Q: What does LAK on r²SCAN geometries give for an O atom (bonded to 1 In and 2 Ga; 3.34 Å from the defect) at an O vacancy (charge +2; the missing O was bonded to 2 In, 1 Ga and 1 Zn; nearest metals Zn at 2.0 Å, In at 2.2 Å, Ga at 2.3 Å, In at 2.6 Å and Zn at 3.1 Å) in non-crystalline In–Ga–Zn oxide with [In]:[Ga]:[Zn] = 4:2:3 (remark: such values missed their lab check; a learned potential made the glass)?
A: The quadrupole coupling C_Q of ¹⁷O is 6.05 MHz.

Task: estimate the HSE06 on r²SCAN geometries result for an O atom (bonded to 2 In and 1 Zn; to 2 In and 2 Zn without the defect; 2.69 Å from the defect) at interstitial H (charge +1; as a hydroxyl; nearest metals Zn at 2.5 Å, Ga at 2.6 Å, Zn at 2.6 Å, In at 2.6 Å and In at 2.8 Å) in amorphous InGaZnO4 with a low mass density of 4.75 g cm⁻³ (remark: such values missed their lab check; a learned potential made the glass).
Answer: quadrupole coupling C_Q of ¹⁷O 4.96 MHz

Q: What does HSE06 on r²SCAN geometries give for an O atom (bonded to 2 In, 1 Ga and 1 Zn; 2.75 Å from the defect) at interstitial H (charge -1; as H on metal; nearest metals Ga at 1.6 Å, In at 2.2 Å, Ga at 3.0 Å, Zn at 3.0 Å and Ga at 3.3 Å) in amorphous In-Ga-Zn oxide (In:Ga:Zn = 2:3:1) (remark: such values missed their lab check; a learned potential made the glass; usually not the lowest form at this charge; includes a lasting rearrangement of the glass; the sign means little, as η is near 1)?
A: The quadrupole coupling C_Q of ¹⁷O is -2.59 MHz.

Task: estimate the LAK on r²SCAN geometries result for an O atom (bonded to 1 In, 1 Ga and 1 Zn; 3.09 Å from the defect) at an O vacancy (charge 0; the missing O was bonded to 1 Ga and 2 Zn; nearest metals Zn at 1.5 Å, Ga at 1.6 Å, Zn at 1.8 Å, Zn at 3.4 Å and In at 3.6 Å) in non-crystalline In–Ga–Zn oxide with [In]:[Ga]:[Zn] = 1:1:4 (remark: such values missed their lab check; a learned potential made the glass).
Answer: quadrupole coupling C_Q of ¹⁷O -3.84 MHz